Computed values

[PBEsol] Si occupying W sites at the coincidence-lattice interface of tetragonal WSi₂(110) against Ti-terminated TiN(111), antisite coverage of 1 per 0.71 nm², lattice matching 4:9 (surface cells), θ = 0.2°, ε(TiN) = 1.2%, 0.4% (remark: not checked against measurements; an idealized interface, with no sites tried inside the TiN): minimum segregation energy over all sites, relative to a substitutional site in bulk WSi₂ (negative if bound) = -3.75 eV
[r2SCAN] substitutional S on W sites at the (114)[11̄0] symmetric tilt grain boundary of C11b-WSi₂, replacing the most tightly squeezed tungsten atom, one solute atom for every 0.82 nm² (remark: not checked against measurements): segregation energy E_seg (zero: solute substituting in bulk WSi₂, negative: bound) = -0.37 eV